DFT results

F_S point defect in suspended monolayer 2H-WS2 by HSE06 (remark: such sites, shapes and spins missed their lab check) → total spin magnetisation (q = +1) 0.0 μB, shortest F–W bond length, charge state +1 2.20 Å, atomic charge of F by Bader partitioning, total charge +1 -0.73 e, total spin magnetisation (q = 0) 1 μB, shortest F–W bond length, charge state 0 2.13 Å, atomic charge of F by Bader partitioning, total charge 0 -0.74 e
oxygen-vacancy–nitrogen complex near the amorphous SiO2/amorphous InGaZnO4 interface (model no. 2), 0.5 Å into the a-SiO2 from interface 2 by HSE06 (remark: one site in one model) → total spin magnetic moment (q = -1) 0.00 μB, closest-neighbor bond length of the N atom, to Si, charge state -1 1.683 Å, IAO charge of the N atom, charge state -1 -1.56 e